Within DFT-r2SCAN, MgCd2Hg2S5 (space group Imm2) is found to have a lattice constant a of 4.147 Å, a lattice constant b of 4.149 Å, a lattice constant c of 29.13 Å, a density of 5.370 g/cm³, a mean distance to the nearest neighbour of 2.523 Å and a shortest distance between two atoms of 2.456 Å.
Ga4Al3P7 (space group Imm2) was studied in DFT-r2SCAN, where its lattice constant a equals 3.865 Å, its lattice constant b equals 27.05 Å and its lattice constant c equals 5.462 Å.
Within DFT-r2SCAN, substitutional niobium on the zirconium site (Nb_Zr) in Mg2ZrTiN4 (space group P2/m) (1 in every 4 substituted) is found to have a lattice constant a of 5.362 Å, a lattice constant b of 3.101 Å, a lattice constant c of 5.357 Å, a mean distance from the doped site to its 6 nearest neighbours of 2.122 Å and a change in volume per atom of -1.290 %.
Within DFT-r2SCAN, substitutional phosphorus on the tellurium site (P_Te) (5-fold site) in Sc4Te4Se (space group C2/m) (1 in every 12 substituted) is found to have a lattice constant a of 13.44 Å, a lattice constant b of 4.042 Å, a lattice constant c of 9.954 Å, a mean distance from the doped site to its 5 nearest neighbours of 2.619 Å and a change in volume per atom of -1.447 %.
CsY2Br7 (space group Cmmm) was studied in DFT-r2SCAN, where its lattice constant a equals 8.969 Å, its lattice constant b equals 14.51 Å, its lattice constant c equals 5.594 Å, its density equals 3.970 g/cm³, its mean distance to the nearest neighbour equals 2.952 Å and its mean distance from Y to its 7 nearest neighbours equals 2.871 Å.
BaPdBiSb (space group Cmcm) was studied in DFT-PBEsol, where its lattice constant a equals 4.914 Å, its lattice constant b equals 18.88 Å, its lattice constant c equals 4.940 Å, its density equals 8.325 g/cm³, its mean distance to the nearest neighbour equals 2.922 Å and its shortest distance between two atoms equals 2.604 Å.
Pd5Cu3 (space group Cmmm) was studied in DFT-r2SCAN, where its lattice constant a equals 7.423 Å, its lattice constant b equals 7.736 Å and its lattice constant c equals 3.823 Å.
Within DFT-r2SCAN, substitutional strontium on the vanadium site (Sr_V) in Cu3Au-type VPt3 (1 in every 8 substituted) is found to have a lattice constant a of 3.931 Å, a mean distance from the doped site to its 12 nearest neighbours of 2.896 Å and a change in volume per atom of 2.549 %.
Ca2RhPt3Si4 (space group C222) was studied in DFT-r2SCAN, where its lattice constant a equals 5.798 Å, its lattice constant b equals 5.802 Å and its lattice constant c equals 10.13 Å.
Within DFT-r2SCAN, substitutional magnesium on the silver site (Mg_Ag) (next to 12 Ag) in AuAg7 (space group Fm-3m) (1 in every 28 substituted) is found to have a lattice constant a of 8.215 Å, a mean distance from the doped site to its 12 nearest neighbours of 2.904 Å and a change in volume per atom of 0.141 %.
Within DFT-PBEsol, substitutional vanadium on the zirconium site in Hf3Zr3NbN8 (space group R-3m) (1 in every 6 substituted) is found to have a lattice constant a of 6.314 Å, a lattice constant c of 15.41 Å, a mean distance from the doped site to its 6 nearest neighbours of 2.207 Å and a change in volume per atom of -1.677 %.
CaLa2CBi (space group P4/mmm) was studied in DFT-r2SCAN, where its lattice constant a equals 5.228 Å and its lattice constant c equals 5.051 Å.
Within DFT-r2SCAN, substitutional zinc on the mercury site (Zn_Hg) in AgHg2AlSe4 (space group I-42m) (1 in every 8 substituted) is found to have a lattice constant a of 6.062 Å, a lattice constant c of 11.56 Å, a mean distance from the doped site to its 4 nearest neighbours of 2.478 Å and a change in volume per atom of -1.723 %.
Within DFT-r2SCAN, Sr2Cu3Al6 (space group P-62m) is found to have a lattice constant a of 7.782 Å, a lattice constant c of 4.178 Å, a density of 4.000 g/cm³, a mean distance to the nearest neighbour of 2.630 Å and a shortest distance between two atoms of 2.446 Å.
AlNbC2 (space group R-3m) was studied in DFT-r2SCAN, where its lattice constant a equals 3.118 Å, its lattice constant c equals 14.94 Å, its density equals 5.698 g/cm³, its mean distance to the nearest neighbour equals 2.183 Å and its shortest distance between two atoms equals 2.176 Å.
Within DFT-PBEsol, SiO2 (space group P1) is found to have a lattice constant a of 4.930 Å, a lattice constant b of 7.102 Å and a lattice constant c of 7.106 Å.
Substitutional indium on the aluminum site (In_Al) (next to 1 As and 3 P) in Al3B2P4As (space group Cm) (1 in every 21 substituted) was studied in DFT-r2SCAN, where its lattice constant a equals 12.23 Å, its lattice constant b equals 3.593 Å, its lattice constant c equals 8.940 Å, its mean distance from the doped site to its 4 nearest neighbours equals 2.498 Å and its change in volume per atom equals 0.598 %.
Substitutional aluminum on the zinc site (Al_Zn) (5-fold site) in Sr2PtZn3Ga4 (space group C222) (1 in every 9 substituted) was studied in DFT-r2SCAN, where its lattice constant a equals 6.133 Å, its lattice constant b equals 6.172 Å, its lattice constant c equals 10.65 Å, its mean distance from the doped site to its 5 nearest neighbours equals 2.624 Å and its change in volume per atom equals 0.596 %.
Within DFT-r2SCAN, CuHg2AlSe4 (space group I-4) is found to have a lattice constant a of 5.918 Å and a lattice constant c of 11.53 Å.
FePt5 (space group C2/m) was studied in DFT-r2SCAN, where its lattice constant a equals 12.02 Å, its lattice constant b equals 2.760 Å and its lattice constant c equals 5.548 Å.
Within DFT-r2SCAN, MgHg3Zn2S6 (space group Cm) is found to have a lattice constant a of 14.97 Å, a lattice constant b of 4.001 Å and a lattice constant c of 9.599 Å.
Mg substituting for In in LaPd9In2 (space group P4/mmm) (1 in 4) was studied in DFT-r2SCAN, where its lattice constant a equals 4.102 Å, its lattice constant c equals 11.95 Å, its mean distance from the doped site to its 12 nearest neighbours equals 2.825 Å and its change in volume per atom equals -0.707 %.
Substitutional bismuth on the zinc site (Bi_Zn) in Mg2ZnS2Se (space group Cmc21) (1 in every 8 substituted) was studied in DFT-HSE06, where its lattice constant a equals 12.16 Å, its lattice constant b equals 7.013 Å, its lattice constant c equals 6.598 Å, its mean distance from the doped site to its 4 nearest neighbours equals 2.856 Å and its change in volume per atom equals 2.414 %.
Substitutional zirconium on the titanium site (Zr_Ti) (site 4 of 4) in Hf2Ti4NbN7 (space group I4mm) (dopant: Zr, 25%) was studied in DFT-r2SCAN, where its lattice constant a equals 3.123 Å, its lattice constant c equals 30.90 Å, its mean distance from the doped site to its 6 nearest neighbours equals 2.256 Å and its change in volume per atom equals 3.368 %.
V substituting for Ta in TaWSSe3 (space group P-6m2) (1 in 6) was studied in r²SCAN+rVV10, where its lattice constant a equals 3.339 Å, its lattice constant c equals 25.75 Å, its mean distance from the doped site to its 6 nearest neighbours equals 2.480 Å and its change in volume per atom equals -0.205 %.
Substitutional yttrium on the tantalum site (Y_Ta) in rock-salt TaC (space group Fm-3m) (1 in every 16 substituted) was studied in DFT-r2SCAN, where its lattice constant a equals 4.492 Å, its mean distance from the doped site to its 6 nearest neighbours equals 2.327 Å and its change in volume per atom equals 2.009 %.
Within DFT-r2SCAN, substitutional titanium on the niobium site (Ti_Nb) in TaNb2W4Mo (space group Pmmm) (1 in every 8 substituted) is found to have a lattice constant a of 4.519 Å, a lattice constant b of 4.540 Å, a lattice constant c of 6.413 Å, a mean distance from the doped site to its 8 nearest neighbours of 2.774 Å and a change in volume per atom of -0.403 %.
Al substituting for Ge in Ca2SnGeSe4 (space group P2/m) (1 in 4) was studied in DFT-r2SCAN, where its lattice constant a equals 7.229 Å, its lattice constant b equals 4.161 Å, its lattice constant c equals 7.272 Å, its mean distance from the doped site to its 6 nearest neighbours equals 2.842 Å and its change in volume per atom equals -0.440 %.
SrCa3Au4 (space group P4/mmm) was studied in DFT-r2SCAN, where its lattice constant a equals 5.199 Å and its lattice constant c equals 7.263 Å.
Within DFT-r2SCAN, Sr2ScIr4Ge3 (space group P-4m2) is found to have a lattice constant a of 4.209 Å and a lattice constant c of 10.92 Å.
Ca2AgCu3Sn4 (space group P-4m2) was studied in DFT-r2SCAN, where its lattice constant a equals 4.414 Å and its lattice constant c equals 11.17 Å.
Within DFT-r2SCAN, In substituting for P (site 2 of 5) in BeP2 (space group C2/c) (1 in 32) is found to have a lattice constant a of 10.07 Å, a lattice constant b of 10.19 Å, a lattice constant c of 7.964 Å, a mean distance from the doped site to its 4 nearest neighbours of 2.500 Å and a change in volume per atom of 1.810 %.